Calculated properties

When an O atom (bonded to 2 In and 2 Zn; 2.68 Å from the defect) at an O vacancy (charge 0; the missing O was bonded to 2 In, 1 Ga and 1 Zn; nearest metals Ga at 2.2 Å, Zn at 2.2 Å, In at 2.3 Å, In at 2.6 Å and In at 3.0 Å) in a-InGaZnO (In:Ga:Zn = 2:1:1) is calculated with r2SCAN (remark: not checked against measurements; a learned potential made the glass; includes a lasting rearrangement of the glass; with the core hole its sign may differ), the O 1s XPS binding energy shift (initial-state approximation) referenced to the mean of all O sites in the defect-free film is 0.23 eV and the initial-state O 1s core-level shift (CLS) from the same atom's binding energy in the pristine structure is 0.37 eV. We ran r2SCAN on an O atom (bonded to 1 In and 3 Zn; 3.39 Å from the defect) at interstitial H (charge +1; as a hydroxyl; nearest metals In at 2.6 Å, In at 2.7 Å, In at 2.7 Å, Zn at 2.9 Å and Ga at 2.9 Å) in amorphous In-Ga-Zn oxide (In:Ga:Zn = 5:1:6) (remark: not checked against measurements; a learned potential made the glass; includes a lasting rearrangement of the glass; without the cell's charged background, about 0.2 eV higher per unit of positive charge; with the core hole its sign may differ) and found that its O 1s XPS binding energy shift (initial-state approximation) referenced to the mean of all O sites in the defect-free film is 0.34 eV and its initial-state O 1s core-level shift (CLS) from the same atom's binding energy in the pristine structure is 0.15 eV. When an O atom (bonded to 2 In, 1 Ga and 1 Zn; 3.85 Å from the defect) at interstitial H (charge +1; as a hydroxyl; nearest metals In at 2.5 Å, In at 2.6 Å, In at 2.6 Å, In at 2.7 Å and Ga at 2.8 Å) in a-InGaZnO (In:Ga:Zn = 4:1:1) is calculated with r2SCAN (remark: not checked against measurements; a learned potential made the glass; without the cell's charged background, about 0.2 eV higher per unit of positive charge; with the core hole its sign may differ), the O 1s XPS binding energy shift (initial-state approximation) referenced to the mean of all O sites in the defect-free film is 0.04 eV and the initial-state O 1s core-level shift (CLS) from the same atom's binding energy in the pristine structure is -0.03 eV. We ran r2SCAN on an O atom (bonded to 2 In and 1 Ga; to 3 In and 1 Ga without the defect; 3.43 Å from the defect) at interstitial H (charge +1; as a hydroxyl; nearest metals In at 2.3 Å, In at 2.5 Å, In at 2.8 Å, In at 2.8 Å and In at 2.8 Å) in amorphous In-Ga-O with In:Ga = 2:1 (remark: not checked against measurements; a learned potential made the glass; without the cell's charged background, about 0.2 eV higher per unit of positive charge; with the core hole its sign may differ) and found that its O 1s XPS binding energy shift (initial-state approximation) referenced to the mean of all O sites in the defect-free film is 0.18 eV and its initial-state O 1s core-level shift (CLS) from the same atom's binding energy in the pristine structure is -0.06 eV. When an O atom (bonded to 3 In and 1 Ga; 2.06 Å from the defect) at an O vacancy holding one H (charge -1; as H on metal; the missing O was bonded to 2 In and 2 Ga; nearest metals Ga at 1.9 Å, In at 2.1 Å, In at 2.2 Å, Ga at 2.3 Å and Ga at 3.6 Å) in amorphous In-Ga-O with In:Ga = 1:1 is calculated with r2SCAN (remark: not checked against measurements; a learned potential made the glass; metals trap two of the electrons, and in HSE06 such forms are almost never as stable as charge +1; without the cell's charged background, about 0.2 eV higher per unit of positive charge; with the core hole its sign may differ), the O 1s XPS binding energy shift (initial-state approximation) referenced to the mean of all O sites in the defect-free film is 0.38 eV and the initial-state O 1s core-level shift (CLS) from the same atom's binding energy in the pristine structure is 0.92 eV. We ran r2SCAN on an O atom (bonded to 1 In, 1 Ga and 2 Zn; 3.93 Å from the defect) at interstitial H (charge +1; as a hydroxyl; nearest metals Zn at 2.5 Å, Zn at 2.5 Å, Zn at 2.6 Å, In at 2.7 Å and In at 3.2 Å) in a-InGaZnO (In:Ga:Zn = 2:1:3) (remark: not checked against measurements; a learned potential made the glass; includes a lasting rearrangement of the glass; without the cell's charged background, about 0.2 eV higher per unit of positive charge; with the core hole its sign may differ) and found that its O 1s XPS binding energy shift (initial-state approximation) referenced to the mean of all O sites in the defect-free film is 0.60 eV and its initial-state O 1s core-level shift (CLS) from the same atom's binding energy in the pristine structure is 0.03 eV. We ran r2SCAN on an O atom (bonded to 3 Zn; 3.17 Å from the defect) at interstitial H (charge +1; as a hydroxyl; nearest metals Ga at 2.5 Å, Zn at 2.6 Å, In at 3.0 Å, Zn at 3.0 Å and Zn at 3.1 Å) in a-InGaZnO (In:Ga:Zn = 1:3:6) (remark: not checked against measurements; a learned potential made the glass; without the cell's charged background, about 0.2 eV higher per unit of positive charge; with the core hole its sign may differ) and found that its O 1s XPS binding energy shift (initial-state approximation) referenced to the mean of all O sites in the defect-free film is -0.45 eV and its initial-state O 1s core-level shift (CLS) from the same atom's binding energy in the pristine structure is 0.03 eV. When an O atom (bonded to 3 Ga; 3.56 Å from the defect) at interstitial H (charge -1; as H on metal; nearest metals Ga at 1.6 Å, Ga at 2.5 Å, Ga at 3.0 Å, Ga at 3.2 Å and Ga at 3.3 Å) in amorphous Ga2O3 (a-Ga2O3) is calculated with r2SCAN (remark: not checked against measurements; a learned potential made the glass; usually not the lowest form at this charge; includes a lasting rearrangement of the glass; without the cell's charged background, about 0.2 eV higher per unit of positive charge; with the core hole its sign may differ), the O 1s XPS binding energy shift (initial-state approximation) referenced to the mean of all O sites in the defect-free film is 0.27 eV and the initial-state O 1s core-level shift (CLS) from the same atom's binding energy in the pristine structure is 0.06 eV. When an O atom (bonded to 4 In; 3.60 Å from the defect) at an O vacancy (charge 0; the missing O was bonded to 3 In; nearest metals In at 1.5 Å, In at 1.9 Å, In at 2.7 Å, In at 2.8 Å and Zn at 2.9 Å) in amorphous In-Zn-O with In:Zn = 5:1 is calculated with r2SCAN (remark: not checked against measurements; a learned potential made the glass; with the core hole its sign may differ), the O 1s XPS binding energy shift (initial-state approximation) referenced to the mean of all O sites in the defect-free film is 0.10 eV and the initial-state O 1s core-level shift (CLS) from the same atom's binding energy in the pristine structure is -0.03 eV. When an O atom (bonded to 4 In; 3.96 Å from the defect) at an O vacancy holding one H (charge -1; as H on metal; the missing O was bonded to 4 In; nearest metals In at 2.0 Å, In at 2.0 Å, In at 2.5 Å, In at 2.5 Å and Zn at 3.4 Å) in a-InGaZnO (In:Ga:Zn = 10:1:1) is calculated with r2SCAN (remark: not checked against measurements; a learned potential made the glass; it may ionize in a larger cell; metals trap two of the electrons, and in HSE06 such forms are almost never as stable as charge +1; without the cell's charged background, about 0.2 eV higher per unit of positive charge; with the core hole its sign may differ), the O 1s XPS binding energy shift (initial-state approximation) referenced to the mean of all O sites in the defect-free film is -0.01 eV and the initial-state O 1s core-level shift (CLS) from the same atom's binding energy in the pristine structure is -0.05 eV. When an O atom (bonded to 3 In and 1 Zn; 2.86 Å from the defect) at an O vacancy (charge +2; the missing O was bonded to 2 In and 2 Zn; nearest metals Zn at 1.8 Å, In at 2.3 Å, In at 2.3 Å, Zn at 2.8 Å and Ga at 3.3 Å) in a-InGaZnO (In:Ga:Zn = 1:1:2) is calculated with r2SCAN (remark: not checked against measurements; a learned potential made the glass; without the cell's charged background, about 0.2 eV higher per unit of positive charge; with the core hole its sign may differ), the O 1s XPS binding energy shift (initial-state approximation) referenced to the mean of all O sites in the defect-free film is 0.03 eV and the initial-state O 1s core-level shift (CLS) from the same atom's binding energy in the pristine structure is -0.23 eV. We ran r2SCAN on an O atom (bonded to 1 In and 3 Zn; 3.16 Å from the defect) at interstitial H (charge +1; as a hydroxyl; nearest metals Zn at 2.3 Å, In at 2.5 Å, In at 2.6 Å, In at 2.8 Å and In at 2.9 Å) in amorphous In-Zn-O with In:Zn = 1:2 (remark: not checked against measurements; a learned potential made the glass; without the cell's charged background, about 0.2 eV higher per unit of positive charge; with the core hole its sign may differ) and found that its O 1s XPS binding energy shift (initial-state approximation) referenced to the mean of all O sites in the defect-free film is 0.20 eV and its initial-state O 1s core-level shift (CLS) from the same atom's binding energy in the pristine structure is 0.17 eV. When an O atom (bonded to 1 Ga and 2 Zn; 3.70 Å from the defect) at an O vacancy (charge +2; the missing O was bonded to 1 Ga and 3 Zn; nearest metals Ga at 2.1 Å, Zn at 2.4 Å, Zn at 2.4 Å, Zn at 2.6 Å and Zn at 3.3 Å) in amorphous Ga-Zn-O with Ga:Zn = 1:2 is calculated with r2SCAN (remark: not checked against measurements; a learned potential made the glass; includes a lasting rearrangement of the glass; without the cell's charged background, about 0.2 eV higher per unit of positive charge; with the core hole its sign may differ), the O 1s XPS binding energy shift (initial-state approximation) referenced to the mean of all O sites in the defect-free film is 0.24 eV and the initial-state O 1s core-level shift (CLS) from the same atom's binding energy in the pristine structure is -0.13 eV. We ran r2SCAN on an O atom (bonded to 2 Ga and 1 Zn; 3.45 Å from the defect) at an O vacancy holding one H (charge +1; as H on metal; the missing O was bonded to 2 Ga and 1 Zn; nearest metals Ga at 1.8 Å, Ga at 2.2 Å, Zn at 2.4 Å, Ga at 2.9 Å and Ga at 3.1 Å) in amorphous Ga-Zn-O with Ga:Zn = 5:1 (remark: not checked against measurements; a learned potential made the glass; without the cell's charged background, about 0.2 eV higher per unit of positive charge; with the core hole its sign may differ) and found that its O 1s XPS binding energy shift (initial-state approximation) referenced to the mean of all O sites in the defect-free film is -0.14 eV and its initial-state O 1s core-level shift (CLS) from the same atom's binding energy in the pristine structure is -0.06 eV. When an O atom (bonded to 2 Ga and 1 Zn; 3.71 Å from the defect) at interstitial H (charge +1; as a hydroxyl; nearest metals Zn at 2.2 Å, Ga at 2.3 Å, Zn at 2.4 Å, Zn at 2.6 Å and Ga at 2.6 Å) in amorphous Ga-Zn-O with Ga:Zn = 1:1 is calculated with r2SCAN (remark: not checked against measurements; a learned potential made the glass; without the cell's charged background, about 0.2 eV higher per unit of positive charge; with the core hole its sign may differ), the O 1s XPS binding energy shift (initial-state approximation) referenced to the mean of all O sites in the defect-free film is 0.35 eV and the initial-state O 1s core-level shift (CLS) from the same atom's binding energy in the pristine structure is 0.11 eV. We ran r2SCAN on an O atom (bonded to 1 Ga and 2 Zn; 3.69 Å from the defect) at an O vacancy (charge +2; the missing O was bonded to 3 Ga; nearest metals Ga at 2.7 Å, Ga at 2.7 Å, Ga at 3.3 Å, Zn at 3.3 Å and Ga at 3.3 Å) in amorphous Ga-Zn-O with Ga:Zn = 2:1 (remark: not checked against measurements; a learned potential made the glass; without the cell's charged background, about 0.2 eV higher per unit of positive charge; with the core hole its sign may differ) and found that its O 1s XPS binding energy shift (initial-state approximation) referenced to the mean of all O sites in the defect-free film is -0.61 eV and its initial-state O 1s core-level shift (CLS) from the same atom's binding energy in the pristine structure is -0.13 eV. When an O atom (bonded to 4 In; 3.37 Å from the defect) at an O vacancy holding two H (charge 0; as two H on metals; the missing O was bonded to 3 In and 1 Ga; nearest metals Ga at 2.1 Å, In at 2.2 Å, In at 2.2 Å, In at 2.3 Å and In at 3.6 Å) in amorphous In-Ga-O with In:Ga = 3:1 is calculated with r2SCAN (remark: not checked against measurements; a learned potential made the glass; with the core hole its sign may differ), the O 1s XPS binding energy shift (initial-state approximation) referenced to the mean of all O sites in the defect-free film is -0.26 eV and the initial-state O 1s core-level shift (CLS) from the same atom's binding energy in the pristine structure is -0.04 eV. When an O atom (bonded to 2 In, 1 Ga and 1 Zn; to 1 In, 1 Ga and 1 Zn without the defect; 3.81 Å from the defect) at an O vacancy holding one H (charge -1; as H on metal; the missing O was bonded to 1 In, 1 Ga and 1 Zn; nearest metals Zn at 2.2 Å, Ga at 2.2 Å, In at 2.5 Å, Ga at 2.8 Å and Zn at 3.1 Å) in a-InGaZnO (In:Ga:Zn = 1:4:1) is calculated with r2SCAN (remark: not checked against measurements; a learned potential made the glass; it may ionize in a larger cell; metals trap two of the electrons, and in HSE06 such forms are almost never as stable as charge +1; without the cell's charged background, about 0.2 eV higher per unit of positive charge; with the core hole its sign may differ), the O 1s XPS binding energy shift (initial-state approximation) referenced to the mean of all O sites in the defect-free film is -0.28 eV and the initial-state O 1s core-level shift (CLS) from the same atom's binding energy in the pristine structure is -0.27 eV. We ran r2SCAN on an O atom (bonded to 1 In and 2 Ga; 3.80 Å from the defect) at an O vacancy (charge +2; the missing O was bonded to 1 In, 1 Ga and 1 Zn; nearest metals Zn at 1.7 Å, Ga at 1.9 Å, In at 2.3 Å, Ga at 3.5 Å and Ga at 3.8 Å) in a-InGaZnO (In:Ga:Zn = 2:3:1) (remark: not checked against measurements; a learned potential made the glass; without the cell's charged background, about 0.2 eV higher per unit of positive charge; with the core hole its sign may differ) and found that its O 1s XPS binding energy shift (initial-state approximation) referenced to the mean of all O sites in the defect-free film is 0.21 eV and its initial-state O 1s core-level shift (CLS) from the same atom's binding energy in the pristine structure is -0.04 eV. We ran r2SCAN on an O atom (bonded to 2 In and 2 Zn; 2.88 Å from the defect) at an O vacancy holding one H (charge +1; as H on metal; the missing O was bonded to 2 In and 2 Zn; nearest metals In at 1.9 Å, Zn at 2.0 Å, Zn at 2.2 Å, In at 3.0 Å and Ga at 3.0 Å) in a-InGaZnO (In:Ga:Zn = 1:1:4) (remark: not checked against measurements; a learned potential made the glass; without the cell's charged background, about 0.2 eV higher per unit of positive charge; with the core hole its sign may differ) and found that its O 1s XPS binding energy shift (initial-state approximation) referenced to the mean of all O sites in the defect-free film is 0.09 eV and its initial-state O 1s core-level shift (CLS) from the same atom's binding energy in the pristine structure is 0.09 eV. We ran r2SCAN on an O atom (bonded to 3 In and 1 Zn; 3.83 Å from the defect) at an O vacancy holding one H (charge -1; as H on metal; the missing O was bonded to 3 In and 1 Zn; nearest metals In at 1.9 Å, In at 2.1 Å, In at 2.6 Å, Zn at 2.7 Å and In at 2.9 Å) in amorphous In-Zn oxide (In:Zn = 2:1) (remark: not checked against measurements; a learned potential made the glass; it may ionize in a larger cell; metals trap two of the electrons, and in HSE06 such forms are almost never as stable as charge +1; without the cell's charged background, about 0.2 eV higher per unit of positive charge; with the core hole its sign may differ) and found that its O 1s XPS binding energy shift (initial-state approximation) referenced to the mean of all O sites in the defect-free film is 0.13 eV and its initial-state O 1s core-level shift (CLS) from the same atom's binding energy in the pristine structure is 0.16 eV. We ran r2SCAN on an O atom (bonded to 2 In and 2 Zn; 3.09 Å from the defect) at interstitial H (charge -1; as H on metal; nearest metals In at 1.8 Å, In at 2.2 Å, Ga at 2.7 Å, Zn at 2.8 Å and Ga at 2.9 Å) in amorphous In-Ga-Zn oxide (In:Ga:Zn = 2:1:2) (remark: not checked against measurements; a learned potential made the glass; usually not the lowest form at this charge; without the cell's charged background, about 0.2 eV higher per unit of positive charge; with the core hole its sign may differ) and found that its O 1s XPS binding energy shift (initial-state approximation) referenced to the mean of all O sites in the defect-free film is -0.22 eV and its initial-state O 1s core-level shift (CLS) from the same atom's binding energy in the pristine structure is -0.12 eV. We ran r2SCAN on an O atom (neighbours Zn at 1.89 Å (which has 3 O), Zn at 1.99 Å (4 O), Zn at 2.10 Å (6 O), In at 2.19 Å (6 O); 2.65 Å from the defect) at an O vacancy (charge 0; the missing O was bonded to 1 In and 3 Zn; nearest metals In at 1.9 Å, Zn at 2.0 Å, Zn at 2.3 Å, Zn at 2.4 Å and In at 2.9 Å) in amorphous In-Zn oxide (In:Zn = 1:1) (remark: not checked against measurements; a learned potential made the glass; it may ionize in a larger cell; with the core hole its sign may differ) and found that its O 1s XPS binding energy shift (initial-state approximation) referenced to the mean of all O sites in the defect-free film is 0.14 eV and its initial-state O 1s core-level shift (CLS) from the same atom's binding energy in the pristine structure is 0.48 eV. When an O atom (neighbours Ga at 1.88 Å (which has 4 O), Ga at 1.93 Å (4 O), In at 2.13 Å (6 O); 1.45 Å from the defect) at an O vacancy (charge +2; the missing O was bonded to 1 In and 2 Ga; nearest metals Ga at 1.7 Å, In at 2.3 Å, Ga at 2.9 Å, Ga at 3.0 Å and In at 3.5 Å) in amorphous In-Ga-Zn oxide (In:Ga:Zn = 3:2:1) is calculated with r2SCAN (remark: not checked against measurements; a learned potential made the glass; without the cell's charged background, about 0.2 eV higher per unit of positive charge; with the core hole its sign may differ), the O 1s XPS binding energy shift (initial-state approximation) referenced to the mean of all O sites in the defect-free film is 0.58 eV and the initial-state O 1s core-level shift (CLS) from the same atom's binding energy in the pristine structure is 0.50 eV.